formula, space group, case, method, result
orthorhombic AlReSi, Ibam, -, HSE, computed least direct gap 1.17 eV
orthorhombic NbNi6Sc, Pmm2, -, r²SCAN, net moment 0.00 μB per atom
tetragonal As2Cu2Sr, I4/mmm, -, r²SCAN, width of the hyperbolic range of photon energy 0.47 eV; chroma C* 8; lightness L* 74; redness a* -6; yellowness b* 6; least plasma energy over polarisations 3.36 eV
ThMgIr, P-62m, -, r²SCAN, energy of formation -0.74 eV per atom
orthorhombic sodium monouranate, Pbam, temperature: 300, "Boltzmann equation in PET-OMat, on a structure that the potential relaxed and DFT didn't", "mean lattice thermal conductivity at 300 K by the Boltzmann equation in a learned potential 2.98 W/(m K); lattice thermal conductivity in its best direction at 300 K by the Boltzmann equation in a learned potential 5.88 W/(m K); lattice thermal conductivity in its worst direction at 300 K by the Boltzmann equation in a learned potential 1.49 W/(m K); ratio of the best direction's lattice thermal conductivity to the worst's at 300 K by the Boltzmann equation in a learned potential 3.94; mean lattice thermal conductivity with one isotope of each element at 300 K by the Boltzmann equation in a learned potential 2.99 W/(m K); mean width of the phonons, as a share of their frequency, at 300 K by the Boltzmann equation in a learned potential 4.5 %"
orthorhombic ClCrSe, Pmmn, -, r2SCAN+rVV10, density-of-states mass of the electrons 2.19 mₑ; electron mass in the lightest direction 0.21 mₑ; electron mass in the heaviest direction 11.54 mₑ; electrons' distance to the next band at their edge 0.20 eV; density-of-states mass of the holes 0.88 mₑ; hole mass in the lightest direction 0.26 mₑ
trigonal CLu4N2Sn, P3m1, -, r²SCAN, density 10.64 g/cm³; cohesive energy 6.05 eV/atom; states at Fermi level 0.19 per eV per atom
triclinic Ba2N3, P-1, -, "a learned potential, which relaxed it where DFT didn't", "volume, as a learned potential alone relaxes it 21.50 Å³ per atom; formation energy, as a learned potential alone relaxes it -0.469 eV per atom; energy above rivals, as a learned potential alone relaxes it 35 meV per atom"